compound, symmetry, observed, method, remark, result
PbSeO3, "R3m, no. 160", -, DFT-PBE, -, net moment 0.00 μB/atom
AlB2-type VB2, "P6/mmm, no. 191", "formation enthalpy = -48.7 kcal/mol, or -0.704 eV/atom (298 K)", DFT-PBE, -, energy of formation -0.74 eV/atom
Fe5Ge3O12, "P1, no. 1", -, r²SCAN+U, -, volume 10.1 Å³/atom
Si9Sb, "P-3m1, no. 164", -, hybrid DFT (HSE06), -, calculated least direct gap 1.85 eV
CsAu3Se2, "P-3m1, no. 164", -, hybrid DFT (HSE06), -, calculated band gap 2.72 eV
KV2O4, "P2_1/m, no. 11", -, DFT-PBE, -, volume 13.6 Å³/atom
K2TeBr4, "P4/mmm, no. 123", -, hybrid DFT (HSE06), -, calculated band gap 1.83 eV
Ta3Os4IrB2, "P4/mbm, no. 127", -, DFT-PBE, -, energy of formation -0.41 eV/atom
K3W2Cl9, "R3, no. 146", -, r²SCAN+U, -, density 3.45 g/cm³
BaPb2F6, P-62m, -, PBE0, -, volume 16.6 Å³/atom
HgMn2O4, "I4_1/amd, no. 141", -, a study of an altermagnet's splitting in HSE06 (with r²SCAN's k-mesh correction), from a coarse k-mesh, mean altermagnetic splitting in HSE06 0.081 eV
Mn3Ru3AlAs2, "P-62m, no. 189", -, DFT (r2SCAN), -, largest atomic moment 3.86 μB; magnetisation 1.12 T; size of the spin polarisation at Fermi level 62 %; lead of parallel spins over the best other order 70 meV per magnetic atom
Cs4NiO5, "P-1, no. 2", -, r²SCAN+U, -, volume 24.5 Å³/atom
K2AlF5, P4/mmm, -, r²SCAN+rVV10, -, net moment 0.00 μB/atom
Ti2NbB6, P6/mmm, -, DFT-PBE, -, density 5.32 g/cm³; energy above competing phases 1 meV/atom; cohesive energy 7.08 eV/atom; states at Fermi level 0.24 per eV per atom
PdF4, "P4_12_12, no. 92", -, hybrid DFT (HSE06), -, calculated band gap 3.03 eV